Simulation summary

compound, method, Hirshfeld charge on the Mo in the product [e]
the gas-phase addition Mo((CH3)3CN)2Cl2 + NH3 → Mo((CH3)3CNH)((CH3)3CN)(NH2)Cl2, ωB97X-D3(BJ), 0.75